DFT results

α-TeO2 (P41212)
functional: r2SCAN meta-GGA
valence band edge slope dE_v/dT at 300 K with fixed lattice parameters: 0.42 meV/K
fixed-lattice zero-point renormalisation of the valence band edge: 230 meV
electron–phonon renormalisation of the valence band maximum at 300 K with fixed lattice parameters: 309 meV

AlBi2NiO6 (R3)
functional: r2SCAN+U
single-axis rms displacement u_rms (Bi, 298 K): 0.071 Å
single-axis rms displacement u_rms (Ni, 298 K): 0.067 Å
single-axis rms displacement u_rms (Al, 298 K): 0.066 Å
single-axis rms displacement u_rms (O, 298 K): 0.080 Å